optB86b-vdW on r²SCAN geometries gives germanium impurity atoms dissolved in Nb₄N₃ (#139) (element-rich limits at μi = μi(pure element) or where a vacancy formation energy reaches zero, other compounds neglected) (remark: not checked against measurements; this route is in doubt) an equilibrium activation energy of diffusion as an interstitial, from its most stable site (Nb-rich) of 4.41 eV and an equilibrium activation energy of diffusion as an interstitial, from its most stable site (N-rich) of 6.42 eV. RPBE on r²SCAN geometries predicts that dissolved Cd in TiSi2 (Fddd) (rich limits set by the pure elements or spontaneous vacancies, ignoring other compounds) (remark: not checked against measurements) has an equilibrium activation energy of diffusion as an interstitial, from its most stable site (Ti-rich) of 3.76 eV and an equilibrium activation energy of diffusion as an interstitial, from its most stable site (Si-rich) of 2.99 eV. optB86b-vdW on r²SCAN geometries predicts that dissolved Au in NiSi2 (Fm-3m) (rich limits set by the pure elements or spontaneous vacancies, ignoring other compounds) (remark: not checked against measurements) has an equilibrium activation energy of diffusion as an interstitial, from its most stable site (Ni-rich) of 5.30 eV and an equilibrium activation energy of diffusion as an interstitial, from its most stable site (Si-rich) of 4.81 eV. PBEsol on r²SCAN geometries predicts that indium impurity atoms dissolved in VN (#187) (element-rich limits at μi = μi(pure element) or where a vacancy formation energy reaches zero, other compounds neglected) (remark: not checked against measurements; a structure wasn't relaxed in its final electronic state) has an equilibrium activation energy of diffusion as an interstitial, from its most stable site (V-rich) of 10.96 eV and an equilibrium activation energy of diffusion as an interstitial, from its most stable site (N-rich) of 13.72 eV.